DFT results

Task: estimate the HSE12s+SOC result for Cu2 La1 Si2 Y1(11-20) surface (space group P-3m1, trigonal) (4.1 Å film) (remark: doubtful: it includes the strain energy of another functional's geometry).
Answer: surface energy 1.38 J/m²

Task: estimate the rev-vdW-DF2 result for a two-dimensional crystal of Mo4 S1 Se7 (space group R3m, rhombohedral) (1 layer) (remark: doubtful).
Answer: electron affinity 4.09 eV

Task: estimate the r²SCAN+rVV10 result for Ni1 O6 Pt1 Sr3 (space group R-3c, rhombohedral).
Answer: largest spin moment on one atom 1.656 μB

Q: What does PBEsol give for Hg1 S3 Te2 Zn4(11-20) surface (space group R3m, rhombohedral) (6.1 Å film)?
A: The ionization energy is 5.63 eV.

Q: What does r2SCAN give for Ag2In (space group I41/amd)?
A: The volume is 18.9 Å³ per atom.

Task: estimate the r2SCAN result for a neutral Ag antisite on the Au site (8-fold site) in Ag2 Au9 Sr3 (space group C2/m, monoclinic) (28-atom cell).
Answer: density of states within about 0.4 eV of the Fermi level 0.260 states/eV per atom

Q: What does HISS give for the (001) surface of CrNi2 (space group I4/mmm) (10.7 Å film)?
A: The work function is 4.21 eV.

Task: estimate the PBEsol result for Fe1 Nb8(0 0 1) surface (space group Fmmm, orthorhombic) (6.8 Å film).
Answer: magnetic moment 0.16 μB per atom

Q: What does HSE06 give for Ga2 Nb2 Ti1(1 0 1) surface (space group P4/mbm, tetragonal) (12.4 Å film)?
A: The work function is 3.91 eV.

Task: estimate the MS-B86bl result for Na substituting for Ti in B11 TiAu (space group P4/nmm) (12.5% Na).
Answer: density of states within about 0.4 eV of the Fermi level 0.834 states/eV per atom

Task: estimate the HSE06 result for Rh incorporated on the Ir sublattice in Ir3 Y2 Zn1 (space group R-3m, rhombohedral) (1 in 12) (remark: doubtful: it includes the strain energy of another functional's geometry).
Answer: substitution energy -0.16 eV

Q: What does PBEsol give for Al1 Ga1 In3 Sb5 (space group Imm2, orthorhombic) (remark: without LO-TO splitting)?
A: The highest zone-center phonon is 307 cm⁻¹.

Task: estimate the PBEsol result for Cl6 Lu1 Na3 (space group R-3, rhombohedral).
Answer: formation energy -2.03 eV per atom

Task: estimate the r²SCAN+rVV10 result for the (11-20) surface of Co6PdNi (space group P3m1) (3.8 Å film).
Answer: work function 4.55 eV

Task: estimate the r2SCAN result for a neutral Cs vacancy (15-fold site) in Cs2SbSnH (space group P-1) (30-atom cell).
Answer: calculated widest gap near the Fermi level 0.632 eV and calculated gap between filled and empty levels 0.000 eV

Task: estimate the PET-OMat-S (machine-learned potential) result for Cu2 Hg1 S3 Se1 Si1(0 1 0) surface (space group Cm, monoclinic) (7.8 Å film).
Answer: surface energy 0.34 J/m²

Q: What does r2SCAN give for Al incorporated on the B sublattice in perovskite-type LaRh<sub>3</sub>B (12.5% Al)?
A: The density of states within about 0.4 eV of the Fermi level is 0.588 states/eV per atom.

Task: estimate the BEEF-vdW result for Au5 Hf1(1 0 0) surface (space group C2/m, monoclinic) (4.4 Å film) (remark: doubtful: it includes the strain energy of another functional's geometry).
Answer: surface energy 0.83 J/m²

Q: What does HSE06 give for Al1 Cu2 In1 Te4(1 0 0) surface (space group I-4, tetragonal) (9.1 Å film)?
A: The calculated smallest direct gap is 1.769 eV.

Task: estimate the PBEsol result for Be2 Se1 Te1(1 1 0) surface (space group I-42d, tetragonal) (7.6 Å film).
Answer: electron affinity 3.63 eV

Q: What does SG4 give for a (110)-cut slab of Ga2 Pd2 Pt1 Rh1 (about 7 Å thick (on the ordered crystal's own axes), with In for the outermost Ga)?
A: The calculated band gap is 0.00 eV.

Q: What does r²SCAN+SOC give for HfPd4Zn5 (space group P4/mmm) (remark: doubtful: it includes the strain energy of another functional's geometry)?
A: The formation energy is -0.50 eV per atom.

Q: What does PET-OMAD-S (machine-learned potential) give for As1 In8 N4 P2 Sb1 (space group Cm, monoclinic)?
A: The formation energy is 0.13 eV per atom.

Task: estimate the MACE-MPA-0 (machine-learned potential) result for ScPd4ZnIn2 (space group Immm) (remark: doubtful: it relaxed to a cell whose proportions differ from the given one's by over 8%).
Answer: elastic Debye temperature 230.4 K